Task: estimate the MS-B86bl result for Ca3CuFe2O6 (space group C2/m) (remark: doubtful: it includes the strain energy of another functional's geometry).
Answer: ΔE_f -1.86 eV/atom

Q: What does optB86b-vdW give for Ca2Al3Ge (space group P-6m2)?
A: The calculated band gap E_g is 0.00 eV.

Q: What does CHGNet 0.3.0 (machine-learned potential) give for La2NiP2 (space group I4/mmm)?
A: The volume is 24.9 Å³ per atom.

Task: estimate the r2SCAN result for In2N3P2Sc3 (space group C2/m).
Answer: average nearest-neighbor distance around N (CN = 6) 2.436 Å and average nearest-neighbor distance around P (CN = 6) 2.636 Å

Q: What does PBEsol give for Ga2S5 (space group I4/m)?
A: The lowest zone-center optical phonon frequency (negative if imaginary) is 93.65 cm-1.

Q: What does r2SCAN give for Zr5Nb (space group C2/m)?
A: The volumetric mass density is 6.831 g/cm3, the avg. NN distance r_NN is 2.947 Å, the a is 11.09 Å, the b-axis lattice constant is 3.535 Å, the lattice constant c is 7.215 Å and the cell angle beta (conventional cell) is 109.4 deg.

Q: What does PBEsol give for Mo2TaTi (space group Cmmm) (at the lattice parameters of TaWMo2)?
A: The DOS near E_F (about ±0.2 eV) is 1.124 states/eV per atom, the Fermi velocity averaged over the Fermi surface is 4.029 10⁵ m/s, the Drude plasma energy ħω_p averaged over directions is 6.783 eV and the directionally averaged resistivity–mean free path product is 6.054 10⁻¹⁶ Ω m².

Q: What does r2SCAN give for K2PdS2 (space group Cmc21)?
A: The calculated band gap E_g is 1.37 eV.

Q: What does r2SCAN give for MgNY3 (space group Pm-3m)?
A: The volumetric mass density is 4.360 g/cm3, the avg. NN distance r_NN is 2.642 Å, the a is 4.879 Å and the ⟨d_NN⟩ (Y site, 2-fold coordination) is 2.440 Å.

Task: estimate the r2SCAN result for CoGeMn2 (space group F-43m) (uniaxially strained by +1.5% along [001]).
Answer: lowest zone-center optical phonon frequency (negative if imaginary) 154.0 cm-1

Task: estimate the PBEsol result for Cd3Mg3S2Se4 (space group P3m1).
Answer: hole effective mass (harmonic mean over directions) 0.438 m_0, Hill shear modulus 15.35 GPa, VRH Young's modulus 41.94 GPa, elastic stiffness c11 74.48 GPa and elastic stiffness c12 44.57 GPa

Q: What does TM give for Cu2GaSc (space group P4/mmm)?
A: The DOS near E_F (about ±0.2 eV) is 0.420 states/eV per atom and the Fermi velocity averaged over the Fermi surface is 5.340 10⁵ m/s.

Q: What does EAM (force field) give for Al3NiPt4 (space group I4/mmm) (remark: doubtful: it relaxed to a cell whose proportions differ from the given one's by over 8%)?
A: The volume is 14.5 Å³ per atom.

Q: What does rVV10 give for SnO (tin(II) oxide) (space group Pmn21) (under biaxial strain of +1% in the (001) plane)?
A: The lowest zone-center optical phonon frequency (negative if imaginary) is 94.08 cm-1.

Q: What does vdW-DF3-opt1 give for Ba3La (space group P-6m2)?
A: The DOS near E_F (about ±0.2 eV) is 1.437 states/eV per atom and the Fermi velocity averaged over the Fermi surface is 2.249 10⁵ m/s.

Q: What does PBEsol give for CoGe4Hf2TiV4 (space group Amm2) (pressurized to 5 GPa)?
A: The lowest zone-center optical phonon frequency (negative if imaginary) is -60.15 cm-1.